First-principles data

A Hf dopant on an Al site adjacent to a Hf dopant on an Al site (Hf(Al)–Hf(Al)) in wurtzite aluminum nitride [P6_3mc, No. 186] (charge 0, spin 1, about Cs symmetry, nucleus: Al with 4 N at 1.84 to 1.90 Å, 3.19 Å from the atom with the most spin, mean of 2 alike) was studied in r2SCAN on HSE06 geometries (remark: the ground state is unsure), where its quadrupole coupling eQVzz/h of ²⁷Al equals 2.80 MHz and its net spin on the atom (in its Voronoi cell) equals 0.013 electrons.

Within DD-PBE0 on HSE06 geometries, Cl on O's site next to Ga on Al's site in alpha-Al2O3 [R-3c] (charge +2, spin 1/2, about C1 symmetry, nucleus: Al with 5 O at 1.77 to 2.04 Å and 1 Cl at 2.27 Å, 2.01 Å from the atom with the most spin) is found to have a quadrupole coupling eQVzz/h of ²⁷Al of 7.39 MHz and a net spin on the atom (in its Voronoi cell) of -0.005 electrons.